DFT results

Cd<sub>x</sub>Ge<sub>1−x</sub>Se (x = 0.636) (space group P6<sub>3</sub>mc, hexagonal), random mixed crystal
functional: r2SCAN+rVV10
remark: The cell didn't keep the structure that is given, since its atoms moved up to 2.4 Å from their sites, so its values are those of a distorted form
mixing energy: 21.0 meV/atom
interaction parameter: 0.182 eV per shared site
density: 5.39 g/cm³
volume above Vegard's law: -4.1 %

InAl<sub>2</sub>Sb<sub>3</sub> (space group Cc, monoclinic), Sb interstitial, in the growth environment that most promotes this defect
functional: r2SCAN+rVV10 with HSE06 band edges
remark: further charges may be stable
formation energy with Fermi level at valence band top (charge -3): 8.16 eV

CuIrSiS<sub>4</sub> (space group Imma, orthorhombic), (101) surface, a half layer of Si termination above Cu, from the bulk band edges
functional: DFT (r2SCAN)
electron affinity: 4.15 eV

LaBiCu<sub>2</sub>O<sub>2</sub>S<sub>2</sub> (space group P4mm, tetragonal), F atom occupying an O lattice site, in the growth environment that most promotes this defect
functional: r2SCAN with HSE06 band edges
remark: further charges may be stable
formation energy with Fermi level in mid gap: 0.67 eV

Mn<sub>x</sub>Sc<sub>1−x</sub>CoSi (x = 0.25) (space group Pnma, orthorhombic), random mixed crystal
functional: DFT (r2SCAN)
mixing energy: 25.5 meV/atom
interaction parameter: 0.408 eV per shared site
density: 5.34 g/cm³
volume above Vegard's law: 0.5 %

Sr2ZnS3 (space group Pnma), La on Sr's site, site 4c at 0.08 0.25 0.21, in the growth that favours it most
functional: r2SCAN with HSE06 band edges
remark: further charges may be stable
formation energy with Fermi level at valence band top (charge +1): -2.17 eV

Sr5Bi2O2 (space group P4/mmm), neutral Sr vacancy, site 4i at 0 0.5 0.28, Sr-rich
functional: r2SCAN+rVV10
unrelaxed formation energy: 5.03 eV
change of net moment: 0.0 μB

C<sub>13</sub>H<sub>14</sub>Cl<sub>2</sub>N<sub>2</sub>Zn (space group P2<sub>1</sub>/m, monoclinic), (100) surface, Cl (out of C<sub>2</sub>Cl) termination above Cl, ZnH<sub>2</sub>, 2 H, C<sub>2</sub>H<sub>2</sub>, N<sub>2</sub>H<sub>2</sub>, 2 C (out of C<sub>2</sub>Cl) and 2 H
functional: r2SCAN+rVV10
filled surface states above valence top: 0.91 eV
tensile surface stress averaged over directions: 0.0 N/m

K<sub>4</sub>Na<sub>2</sub>Si<sub>6</sub>O<sub>15</sub> (space group C2/c, monoclinic), H interstitial, in the growth environment that most promotes this defect
functional: r2SCAN with HSE06 band edges
formation energy with Fermi level at valence band top (charge +1): -2.37 eV
formation energy with Fermi level at valence band top (charge 0): 2.96 eV
formation energy with Fermi level at valence band top (charge -1): 6.36 eV

BN (space group F-43m, cubic), H interstitial adjacent to a C atom occupying a N lattice site
functional: DFT (r2SCAN)
binding energy (positive if they attract) (C_N(-1) + H_i(+1) → C_N–H_i(0)): 2.24 eV
binding energy (positive if they attract) (C_N(-1) + H_i(-1) → C_N–H_i(-2)): -0.59 eV

orthorhombic MnCoGe, W as a dilute alloying solute
functional: DFT (r2SCAN)
remark: it replaces Mn
heat of solution at saturation: 0.71 eV
change of volume: 3.2 Å³ per solute atom
solute moment: 0.4 μB

defect chalcopyrite ZnGa2S4 (space group I-4), S on Ga's site, site 2c at 0 0.5 0.25
functional: r2SCAN with HSE06 band edges
remark: further charges may be stable
transition level above valence band (-1/-2): 2.89 eV
transition level below conduction band (-1/-2): 0.65 eV
transition level above valence band (-2/-3): 3.00 eV
transition level below conduction band (-2/-3): 0.54 eV

MnP-type RhSb, (011) surface, Sb termination above Rh
functional: DFT (r2SCAN)
outer atoms move out from slab middle (Sb): -0.02 Å

monoclinic HfO2 (space group P21/c), S on O's site next to interstitial N
functional: hybrid DFT (HSE06)
remark: S_O–N_i(+1) can rearrange into a lower defect; S_O–N_i can rearrange into a lower defect; a level of S_O–N_i may be missing
metastable transition level above valence band (+2/+1): 1.67 eV
metastable transition level below conduction band (+2/+1): 4.02 eV

benitoite-type KMgP<sub>3</sub>O<sub>9</sub>, Cl atom occupying an O lattice site, 12l Wyckoff site, x = 0.07, y = 0.41, z = 0.12
functional: r2SCAN with HSE06 band edges
zero phonon line (hole capture at charge -1): 3.69 eV
relaxation energy (hole capture at charge -1): 1.62 eV
emission peak if radiative (hole capture at charge -1): 2.06 eV
emission width at 300 K (hole capture at charge -1): 0.78 eV

Al17O21N3 (space group P1), F on O's site, site 1a at 0.84 0.58 0.82, in the growth that favours it most
functional: r2SCAN with HSE06 band edges
formation energy with Fermi level in mid gap: -0.07 eV